Calculated properties

Formula  System  Functional  Remark  ΔE‡ for the hop into a neighboring Pd vacancy [eV]
Pd-site Mg in amorphous Pd₈₀Si₂₀  mean value over the sites sampled  RPBE on r²SCAN geometries  not checked against measurements; a learned potential made the glass; only 1 site gave a value; sites were chosen for an easy hop of the host's atom  0.16